DFT results

the reaction RuOF4* → RuF4* + O* on Ru(0001) precovered with 5.9 CH3 per nm², 1.02 nm² cell
functional: RPBE//rev-vdW-DF2
activation barrier from the adsorbed reactant: 0.16 eV
energy of the transition state less that on the clean surface, both relative to the gas: 0.79 eV

loss of H from Ir(acac)(CO)₂* to give Ir(CH₃C(O)CC(CH₃)O)(CO)₂* and H* on Ir(211) precovered by NH at 7.7 per nm², 1.82 nm² cell, acac: acetylacetonate
functional: rev-vdW-DF2
remark: this method missed its lab check on clean surfaces' barriers; it may split as it lands; the barrier may be far too high, as the path may not begin at the reactant's lowest pose
activation barrier from the adsorbed reactant: 0.72 eV

elementary step CH₃CH(CH₃)OH(ads) → CH₃CH(CH₃)O(ads) + H(ads) on Mo(110) at a toluene precoverage of 1.1 nm⁻², surface cell area 1.75 nm²
functional: optB88-vdW//rev-vdW-DF2
remark: the same calculation in rev-vdW-DF2 missed its lab check on clean surfaces' barriers
activation barrier from the adsorbed reactant: 0.28 eV

Rh(acac)(CO)₂(ads) → Rh(CO)₂(ads) + acac(ads) on Rh(211) at a precoverage of 7.9 O nm⁻², 1.78 nm² cell, acac: acetylacetonate
functional: r2SCAN+rVV10//rev-vdW-DF2
remark: the same calculation in rev-vdW-DF2 missed its lab check on clean surfaces' barriers; the surface itself rearranges; DFT didn't follow the whole path; the slab's lower magnetic state isn't used
activation barrier from the adsorbed reactant: 0.62 eV
energy of the transition state relative to the gas-phase reactant: -1.40 eV